Calculated properties

- Ti–Au pair (neutral atoms, isolated), lowest state identified, spin-unrestricted SCF: scalar-relativistic r2SCAN S² expectation value at an internuclear distance of 1.3 Å 3.77, S² expectation value at an internuclear distance of 1.4 Å 3.76, S² expectation value at an internuclear distance of 1.5 Å 3.76, S² expectation value at an internuclear distance of 1.6 Å 3.76, S² expectation value at an internuclear distance of 1.8 Å 3.76, S² expectation value at an internuclear distance of 2 Å 3.76
- bare TiN(100), reaction triazole → C2H2N3* + H* (by N-H scission, on the surface's metal atoms; triazole = 1,2,4-triazole), 1.16 nm² cell: rev-vdW-DF2//r2SCAN+rVV10 (remark: r2SCAN+rVV10 missed its lab check on barriers) energy barrier with respect to the adsorbed state 1.03 eV, ΔE$_{TS}$ (vs. separated reactants) 0.00 eV
- fluorine-assisted abstraction SiH$_4$* + F* → SiH$_3$* + HF* on Mo(110) precovered with 10.7 F per nm², supercell area of 1.12 nm²: optB88-vdW//rev-vdW-DF2 (remark: the same calculation in rev-vdW-DF2 missed its lab check on clean surfaces' barriers; the layer rearranges into a higher form than its reference, and a lower one may exist; an adsorbed state may be short-lived; it may split as it lands; the layer has a lower arrangement that the search missed; the barrier may be too high, as the path starts above the reactants' lowest state; only an estimate, as no saddle converged) activation energy relative to the separately adsorbed reactants 1.62 eV
- hydroxylated α-Al$_2$O$_3$(0001) surface with 15.3 bridging OH groups per nm², ordered monolayer of the aminosilane C15H35NSi (O-H* + R-SiMe2(NMe2) → O-SiMe2R* + HNMe2, R = undecyl): rev-vdW-DF2 (remark: not checked against measurements; a small difference, which magnifies errors) ΔE per added molecule (2.04 → 2.56 molecules/nm², ΔE < 0 favorable) -1.3 eV, ΔE per added molecule (2.56 → 3.41 molecules/nm², ΔE < 0 favorable) 2.4 eV